Calculated properties

Calculations on a C atom (in C12H14O3Y; bonded to H, 2 C and Y; one of 6 alike) of the adsorbed product of the step O-Y(MeCp)2* + O3 → O-Y(MeCp)(MeCpO3)* (earlier: Y(MeCp)3 binds at O-H and loses MeCp as MeCpH) on α-cristobalite SiO2(101) with 4.9 single silanols per nm² (coverage 0.61 per nm²) with PBEsol ΔSCF on r2SCAN+rVV10 geometries (remark: not checked against measurements; the product may have lower forms) yield a core-level C 1s binding-energy shift (relative to C bonded to H, 2 C and Y in gaseous Y(MeCp)3, C-C 1.41 Å, C-Y 2.72 Å) of -0.21 eV.